Simulation summary

| Compound | Space group | Case | Method | Remark | Result |
|---|---|---|---|---|---|
| Sc-doped tetragonal (P42/nmc) Hf$_{0.5}$Zr$_{0.5}$O$_{2}$ with Sc on 6.25% of cation sites and compensating vacancies on 1.56% of O sites | - | 0% biaxial strain relative to the polar phase's (111) plane, lowest-energy orientation for this phase, one Hf$_{15}$Zr$_{15}$Sc$_{2}$O$_{63}$ SQS cell | r2SCAN+rVV10 | this method missed its lab check | mean static k value at fixed strain 49.2; static relative permittivity perpendicular to the film plane, strain held fixed, 4-fold axis inclined about 55° to the normal 51.5; lowest principal static dielectric constant at constant strain 19.1; intermediate principal low-frequency dielectric constant at constant strain, ionic plus electronic 59.0; greatest principal value of the static relative permittivity tensor at zero strain change 69.5 |
| In$_{2}$O$_{3}$ with an amorphous structure | - | O atom (bonded to 4 In at 2.08 to 2.39 Å), pristine, quenched model 4 | r2SCAN with semicore states | such values missed their lab check; a learned potential made the glass | C_Q(¹⁷O) -0.86 MHz |
| the reaction SiClF* → SiCl* + F* on Si-terminated tetragonal MoSi2(112) | - | - | harmonic transition-state theory on r2SCAN+rVV10//rev-vdW-DF2 | the same calculation in rev-vdW-DF2 missed its lab check on barriers; the saddle has no imaginary mode on a rigid slab; the surface itself rearranges | log10 k$_{f}$(200 °C) in s⁻¹ 4.8; log10 k$_{f}$(300 °C) in s⁻¹ 6.1; log10 k$_{f}$(400 °C) in s⁻¹ 7.0 |
| Al vacancy on Al-terminated Cmmm Al2Ti(001) | - | unreconstructed, most stable termination, a < b | RPBE | not checked against measurements; this ideal face wouldn't be stable in equilibrium | E$_{form}$^eff (T = 300 °C, vs. bulk crystal at exact stoichiometry) 0.50 eV |
| amorphous SiO2 with 4.1 OH per nm² | - | MoOF4 adsorbed on a full inhibitor layer of acetic acid (bound by AcOH + OH* → C2H3O2* + H2O; 3.4 per nm²), less one molecule per cell,, 1.45 nm² cell, gas at 10 Pa | transition-state theory on optB88-vdW//r2SCAN+rVV10 | not checked against measurements; one patch of a glass that a learned potential made; the slab has a lower form; with estimated vibrations | base-10 logarithm of the equilibrium fractional coverage of the intact adsorbate at 400 °C, without reactions -6.2 |
| Ta segregated at the Σ5 (210)[001] symmetric tilt grain boundary in fcc Rh | - | substitutional at the most compressed Rh site, one solute per 0.81 nm² | DFT-r2SCAN | this method missed its lab check | energy change on moving the solute from a substitutional site in bulk Rh to the segregation site -0.10 eV |
| Al$_{7}$BN$_{8}$ | Cm, #8 | Hf dopant on a B site (HfB), chemically ordered alloy | r2SCAN with HSE06 band edges | a further charge may be stable; this method missed its lab check | max. stable charge state q 1 e; lowest stable net charge 0.00 e |
| amorphous InGaZnO4 of low density (5.53 g/cm³) | - | O atom (neighbours Ga at 1.86 Å (which has 4 O), Zn at 1.86 Å (4 O), Ga at 1.90 Å (4 O)), defect-free, quenched sample 6 | DFT-r2SCAN | not checked against measurements; a learned potential made the glass | initial-state chemical shift of the O 1s binding energy from its mean in the defect-free film -0.27 eV |